Simulation summary

| Compound | Symmetry | System | Method | Result | lab value |
|---|---|---|---|---|---|
| TaNbC$_2$ | Cm, no. 8 | -3% [100] uniaxial strain | PET-MAD-S 1.6 (machine-learned potential) | energy relative to the unstrained structure 7.710 meV/atom; uniaxial stress σ (positive in tension) -7.570 GPa | - |
| Bi$_3$AsO$_7$ | P$\bar{1}$, no. 2 | - | r2SCAN+rVV10 | reciprocal of the direction-averaged inverse hole effective mass 1.681 m₀ | - |
| 2H-zinc(II) selenide | - | - | DFT (PBEsol) | calculated minimum vertical band gap 1.268 eV | band gap = 2.8 eV (wurtzite, 0 K, direct) |
| GeSb$_2$S$_4$ | I$\bar{4}$m2, no. 119 | - | HSE06 hybrid DFT | calculated bandgap 0.00 eV | - |